Simulation summary

Si, complex of Au at a substitutional site and S at a substitutional site, charge 0, spin 1/2, about Cs symmetry, nucleus: Si with 4 Si at 2.32 to 2.36 Å, 3.83 Å from the atom with the most spin, mean of 2 alike | DD-PBE0 on HSE06 geometries (remark: the isotropic part lacks core polarization) | ²⁹Si a_iso: -19.5 MHz | ²⁹Si anisotropic hyperfine parameter b (with A∥ = a + 2b): -2.48 MHz
4H-SiC (P63mc), C on Si's site next to Cl on C's site, 4H polytype, charge 0, spin 1/2, on the hexagonal site of C and the quasi-cubic site of Si, about Cs symmetry, nucleus: Si with 4 C at 1.88 to 1.89 Å, 2.65 Å from the atom with the most spin | DD-PBE0 on HSE06 geometries (remark: the isotropic part lacks core polarization) | ²⁹Si a_iso: -23.6 MHz | ²⁹Si anisotropic hyperfine parameter b (with A∥ = a + 2b): -1.20 MHz
β-Si3N4 (P63/m), Rh on Si's site, charge 0, spin 1/2, about Cs symmetry, nucleus: Si with 4 N at 1.71 to 1.72 Å, 3.11 Å from the atom with the most spin | DFT-HSE06 (remark: the isotropic part lacks core polarization) | ²⁹Si a_iso: -9.98 MHz | ²⁹Si anisotropic hyperfine parameter b (with A∥ = a + 2b): -1.73 MHz
sinoite (Si2N2O), complex of a substitutional C impurity at the N site and antisite N on the O sublattice, charge +1, spin 1/2, about C1 symmetry, nucleus: Si with 3 N at 1.65 to 1.71 Å and 1 C at 1.83 Å, 1.71 Å from the atom with the most spin | r2SCAN on HSE06 geometries (remark: the isotropic part lacks core polarization) | ²⁹Si a_iso: 11.6 MHz | ²⁹Si anisotropic hyperfine parameter b (with A∥ = a + 2b): -6.98 MHz